How well do first-principles methods describe Nd3SnN (Pm-3m)?

Lattice constant a
- calculated, DFT-PBEsol: 4.866 Å
- experiment: 4.947 Å (cubic antiperovskite)